DFT results

compound	system	method	remark	result
tricarbonyl(1,3-cyclohexadiene)ruthenium adsorbed on Mo(110), with half a layer of O in threefold hollows (2×1)	non-dissociative adsorption, θ = 0.89 nm⁻²	r2SCAN+rVV10	not checked against measurements; a bond of the surface opens	ΔE$_{ads}$ (negative means binding) -2.30 eV
SiHCl3 adsorbed on Si-terminated C54-TiSi2(111) precovered with 3.9 (Cp) per nm²	surface cell area 1.82 nm²	optB88-vdW//rev-vdW-DF2	the same calculation in rev-vdW-DF2 missed its lab check on clean surfaces; the layer has a lower arrangement that the search missed	binding energy to the surface (negative if bound) -0.54 eV
OH adsorbed on AlN(10-10), with one OH on each top Al and one H on each top N	non-dissociative adsorption, θ = 1.08 nm⁻²	HSE06-D3//r2SCAN+rVV10	not checked against measurements; the surface is metastable, as it has a lower form; at best metastable, as a reacted form is lower in r2SCAN+rVV10; a bond of the surface opens	ΔE$_{ads}$ (negative means binding) -0.35 eV
SiMe4 adsorbed on bare InP(110)	non-dissociative adsorption, θ = 0.68 nm⁻²	ωB97M-V//r2SCAN+rVV10	the same calculation in r2SCAN+rVV10 missed its lab check	ΔE$_{ads}$ (negative means binding) -0.63 eV
Cu(iPr-amd) adsorbed on Al-terminated θ-CuAl2(001) precovered with 0.5 iPr-amd per nm²	1.83 nm² cell, iPr-amd: N,N'-diisopropylacetamidinate	rev-vdW-DF2	this method missed its lab check on clean surfaces	binding energy to the surface (negative if bound) -4.28 eV; change in adsorption energy relative to the clean surface (positive = weaker binding) 0.04 eV
Al(CH$_{3}$)Cl$_{2}$ adsorbate on NiAl(100), Al-terminated	-	optB88-vdW//rev-vdW-DF2	the same calculation in rev-vdW-DF2 missed its lab check	binding energy to the surface (negative if bound) -2.64 eV; formation energy referenced to solid Al and gas-phase CH$_{4}$, HCl and H$_{2}$ -4.42 eV
N$_{2}$O* on Cl-precovered Ru(0001), 5.9 Cl nm⁻²	surface cell area 1.02 nm²	RPBE//rev-vdW-DF2	the same calculation in rev-vdW-DF2 missed its lab check on clean surfaces	binding energy to the surface (negative if bound) -0.16 eV
MeOH adsorbed on bare amorphous HfO2	non-dissociative adsorption, θ = 0.84 nm⁻²	RPBE-D3//r2SCAN+rVV10	not checked against measurements; one small patch, and a learned potential made the glass; at best metastable, as a reacted form is lower in r2SCAN+rVV10	ΔE$_{ads}$ (negative means binding) -1.48 eV
atomic Cl adsorbed on Ni/Si-terminated NiSi(111) precovered with 5.2 CH3 per nm²	1.16 nm² cell	r2SCAN+rVV10//rev-vdW-DF2	the same calculation in rev-vdW-DF2 missed its lab check on clean surfaces	binding energy to the surface (negative if bound) -3.14 eV; change in adsorption energy relative to the clean surface (positive = weaker binding) 0.84 eV
SiH3(NMe2) adsorbed on Ge(111), with one H on each top Ge atom	non-dissociative adsorption, θ = 0.80 nm⁻²	rev-vdW-DF2//r2SCAN+rVV10	not checked against measurements	ΔE$_{ads}$ (negative means binding) -0.30 eV
cyclo[CH(CH$_{3}$)CH$_{2}$CH$_{2}$CH$_{2}$CH$_{2}$]* on D0₂₃-ZrAl$_{3}$(110), Al termination	-	rev-vdW-DF2	this method missed its lab check	binding energy to the surface (negative if bound) -0.49 eV; E$_{f}$ (vs. CH$_{4}$(g), H$_{2}$(g)) 3.51 eV
Ru(CO)4 adsorbed on Ru/Si-terminated CsCl-type RuSi(110) precovered with 16.5 Ru per nm²	surface cell area 0.97 nm²	r2SCAN+rVV10//rev-vdW-DF2	the same calculation in rev-vdW-DF2 missed its lab check on clean surfaces; the program warned about an electronic state; an adsorbed state may be short-lived; it may split as it lands	binding energy to the surface (negative if bound) -6.30 eV
adsorbed Rh(hfac)(CO)$_{2}$ on the Rh(100) slab	hfac: hexafluoroacetylacetonate	RPBE//rev-vdW-DF2	the same calculation in rev-vdW-DF2 missed its lab check	binding energy to the surface (negative if bound) -1.37 eV; formation energy E$_{f}$ with respect to solid rhodium and gaseous CH$_{4}$, H$_{2}$O, HF and H$_{2}$ 14.17 eV
CH$_{3}$N(CH$_{3}$)CH$_{2}$CHCH$_{2}$ adsorbate on Ni$_{2}$Al$_{3}$(10$\bar{1}$1), Al-terminated	-	optB88-vdW//rev-vdW-DF2	the same calculation in rev-vdW-DF2 missed its lab check	binding energy to the surface (negative if bound) -2.70 eV; formation energy taking CH$_{4}$(g), NH$_{3}$(g) and H$_{2}$(g) as reference states 2.60 eV
NF$_{3}$(ads) on clean Cu(100)	non-dissociative adsorption, θ = 0.99 nm⁻²	r2SCAN+rVV10	this method missed its lab check; at best metastable, as a reacted form is lower in r2SCAN+rVV10	ΔE$_{ads}$ (negative means binding) -0.28 eV
HCOOH on a fluorinated rutile SnO$_{2}$(110) slab with 4.7 terminal and 4.7 bridging F per square nanometre	non-dissociative adsorption, θ = 0.78 nm⁻²	rev-vdW-DF2//r2SCAN+rVV10	not checked against measurements; depends on the slab's thickness	ΔE$_{ads}$ (negative means binding) -0.54 eV